Simulation summary

rev-vdW-DF2 run on rutile ZnF2 finished: energy change on transforming this structure into a Pbcn polymorph = 0.002 eV/atom